Computed values

We ran LDA on Na2LiCa6N3Se3 in C2/m and found that its computed E_g (direct) is 0.667 eV.

We ran SCAN+rVV10 on FeNiTi2O6 in R3, no. 146 and found that its formation energy is -2.65 eV atom⁻¹.

We ran PET-OMat-S (machine-learned potential) on Ag2Sn3Pb in Pn-3m, no. 224 and found that its average volume per atom is 26.9 Å³ per atom.

We ran HSE06 on AgSbSe in Pnma, no. 62 (+1.6% uniaxial strain along [001], other dimensions held) and found that its mean NN distance is 2.594 Å, its shortest Sb–X distance (X in the first shell) is 2.555 Å and its maximum first-shell bond length around antimony is 2.896 Å.

When Zn6STeSe4 in C2/m, no. 12 is calculated with optPBE-vdW (remark: doubtful: it includes the strain energy of another functional's geometry), the formation energy is -0.40 eV atom⁻¹.

We ran PBEsol+D3(BJ) on PbHgZnTe3 in I4mm, no. 107 (at 4 GPa) and found that its density of electronic states g(E) within roughly 0.2 eV on either side of the Fermi level is 0.452 states/eV per atom.

We ran vdW-DF-cx on FeCu2Au in R-3m, no. 166 and found that its net spin moment is 0.68 μB/atom.

We ran rVV10 on Na2OsCl6 in R-3, no. 148 (-0.5% biaxial strain in the (0001) plane) and found that its highest spin magnetic moment among all atomic sites is 1.269 μB, its strain-induced change in total energy is 0.161 meV atom⁻¹ and its mean in-plane normal stress in the tension-positive convention is -0.237 GPa.

When Fe5WSi4 in P4/mmm is calculated with r2SCAN, the formation energy is -0.18 eV atom⁻¹.

We ran r2SCAN on Sc3In2N5 in Immm, no. 71 (+3% biaxial strain in the (100) plane) and found that its softest optical mode frequency at q = 0 (negative if unstable) is 102.5 1/cm.

When Ag4Cl2IBr in I-4 is calculated with PET-OMAD-S+D3(BJ) (machine-learned potential), the average volume per atom is 27.2 Å³ per atom.

When Sn3SeTe2 in P-3m1, no. 164 (P-3m1 order with 17% unlike pairs) is calculated with SOGGA, the formation energy is -0.35 eV atom⁻¹.

We ran SevenNet-0 (machine-learned potential) on Pr2ZnSi in P4/mmm, no. 123 and found that its bulk modulus B is 53 GPa.

We ran r2SCAN on Cs4IrS4 in C2/m (-1.5% uniaxial strain along [100]) (remark: not the ground state) and found that its net spin moment is 0.33 μB/atom.

We ran HSE06 on IrNi6Ag in P4/mmm, no. 123 and found that its net spin moment is 0.81 μB/atom.

We ran PET-OMat-S (machine-learned potential) on TaCr2InB4 in Pmmm, no. 47 and found that its softest optical mode frequency at q = 0 (negative if unstable) is 76.80 1/cm.

When IrPt in I4_1/amd, no. 141 is calculated with PBEsol, the computed band gap is 0.00 eV.

We ran r2SCAN on SnO2 (stannic oxide) in P6_3/mmc, no. 194 and found that its electron band mass is 0.28 m0. When SnO2 (P42/mnm) is measured, the electron mass is 0.3 m_e (density-of-states).

We ran PBEsol on AuInGeSe2S2 in C2 (+0.8% uniaxial strain along [100]) and found that its average volume per atom is 23.8 Å³ per atom.

When Ir2Ga2Ge in P-3m1, no. 164 is calculated with r2SCAN, the average volume per atom is 15.9 Å³ per atom.

When K3AlF6 (tripotassium hexafluoroaluminate) in Fm-3m, no. 225 (-2% biaxial strain in the (001) plane) is calculated with G0W0+BSE, the binding energy E_b of the lowest-energy direct exciton is 1.697 eV and the BSE refractive index at 589 nm is 1.393. In experiments on unstrained K3AlF6 (I41/a), the refractive index is 1.377 (at 589 nm).

We ran HSE06 on CoNi4Ru2Al4 in P3m1, no. 156 (+2.25% shear strain between [11-20] and [1-100]) and found that its computed band gap is 0.00 eV.

When Pt2CuZn in Cmmm, no. 65 is calculated with PET-OMAD-S (machine-learned potential), the bulk modulus B is 193 GPa.

We ran MS-B86bl on Y3Ni2MnAl3 in P-62m, no. 189 (-2.25% biaxial strain in the (0001) plane, other dimensions held) and found that its density of electronic states g(E) within roughly 0.2 eV on either side of the Fermi level is 0.641 states/eV per atom, its spin polarization near the Fermi level is 17.98 % and its highest spin magnetic moment among all atomic sites is 2.923 μB.

We ran rev-vdW-DF2 on Co3Cu3Sn2 in Pmmm and found that its computed band gap is 0.00 eV.

We ran BEEF-vdW on LiMnSbO in Pmma (on the lattice of LiMnAsO) and found that its net spin moment is 0.00 μB/atom.

We ran r2SCAN+rVV10 on Sr6Al2O in Fm-3m, no. 225 and found that its formation energy is -0.70 eV atom⁻¹.

When CoAgSb6 in R-3, no. 148 is calculated with PET-OMat-S (machine-learned potential), the softest optical mode frequency at q = 0 (negative if unstable) is 35.47 1/cm.

We ran WC on SrMgCu2As2 in P-3m1, no. 164 (remark: doubtful: it includes the strain energy of another functional's geometry) and found that its formation energy is -0.60 eV atom⁻¹.

When Ag2HfS2Se in C2/m, no. 12 (+2% uniaxial strain along [010]) is calculated with HSE06, the maximum first-shell bond length around selenium is 3.118 Å and the mean strain normal to the load axis is -0.655 %.

When Ta3SnGe5 in C2, no. 5 is calculated with HSE06, the computed band gap is 0.00 eV.

We ran r2SCAN on Mn13CoIr2 in P4/mmm (remark: doubtful: it relaxed to a cell whose proportions differ from the given one's by over 8%) and found that its net spin moment is 3.38 μB/atom.